First-principles data

Calculations on the (110) facet of Bi₂Ti₂O₇ (bismuth titanium oxide) (Cc, #9) with DFT (r2SCAN) yield a γ_surf of 0.89 J/m^2.
Calculations on the (102) facet of alpha-CsSb with DFT (r2SCAN) yield a γ_surf of 0.17 J/m^2.
With DFT (r2SCAN), we obtain for the (110) facet of CsRbSiO₃ (C2/m, #12) a γ_surf of 0.26 J/m^2.
Calculations on the (001) surface of Cs4Te3SeS2 (P1) with r²SCAN+rVV10 yield a γ_surf of 0.25 J/m^2.
With r²SCAN+rVV10, we obtain for the (015) facet of Hf₂ReH (hafnium rhenium hydride) (Immm, #71) (remark: perhaps lowered by a distortion) a γ_surf of 1.79 J/m^2.
Calculations on the (001) facet of HoPt₇Ge₂ (holmium platinum germanide) (I4/mmm, #139) (another cut of the same face) with DFT (r2SCAN) yield a γ_surf of 1.55 J/m^2.
With DFT (r2SCAN), we obtain for the (001) surface of Be2Mn2Al3Rh5Se16 (P2/m) a γ_surf of 0.64 J/m^2.
Calculations on the (112̄0) facet of Pd₆SiSb₂ (P6̄2m, #189) with DFT (r2SCAN) yield a γ_surf of 0.97 J/m^2.
Calculations on the (110) facet of BeSiAs₂ (P4̄2c, #112) with DFT (r2SCAN) yield a γ_surf of 1.00 J/m^2.
With DFT (r2SCAN), we obtain for the (11-20) surface of La15Al15HfSnO48 (R3) a γ_surf of 1.51 J/m^2.
Calculations on the (001) facet of Ag₂HgCl₄ (silver mercury chloride) (Cmmm, #65) with r²SCAN+rVV10 yield a γ_surf of 0.27 J/m^2.
Calculations on the (103) surface of Zr3SiO8 (I-42m) with DFT (r2SCAN) yield a γ_surf of 1.52 J/m^2.